Computed values

Task: estimate the r2SCAN result for a Zn atom (bonded to 4 O; 2.50 Å from the defect) at an O vacancy holding two H (charge +2; as one H on metal and a hydroxyl; the missing O was bonded to 1 In, 1 Ga and 1 Zn; nearest metals Ga at 1.6 Å, Zn at 2.0 Å, Zn at 3.0 Å, In at 3.0 Å and In at 3.6 Å) in amorphous InGaZnO4 of low density (5.24 g/cm³) (remark: such values missed their lab check; a learned potential made the glass).
Answer: ⁶⁷Zn C_Q -15.5 MHz and asymmetry parameter η of the electric field gradient tensor 0.77